| compound | space group | case | theory | net spin magnetic moment per cell [Bohr magnetons] | largest local magnetic moment (spin contribution) [Bohr magnetons] |
|---|---|---|---|---|---|
| P$_2$S$_6$Th | P4$_2$/m | neutral vacancy on the P sublattice, supercell size: 36 atoms | r2SCAN | 1 | 0.245 |